Computed values

formula	symmetry	theory	cell volume per atom [Å3/atom]
AlTiNS2	P3m1	r2SCAN+rVV10	15.3
SrMnO4	I41/a	r2SCAN	13.7
monoclinic copper aluminum oxide CuAl$_3$O$_5$	P2$_1$/m	r2SCAN	9.7
triclinic silver chromium vanadium oxide AgCrVO$_4$	P1	r2SCAN+U	13.6
monoclinic indium gallium sulfide InGa$_3$S$_6$	C2/m	r2SCAN+rVV10	21.6
monoclinic copper vanadium oxide CuV$_4$O$_{10}$	C2/m	r2SCAN	12.0
tetragonal Re-Fe-Pt compound ReFePt$_2$	I4/mmm	r2SCAN	14.2
tetragonal strontium cobalt nitride Sr$_4$CoN$_3$	P4$_2$/mmc	r2SCAN	21.8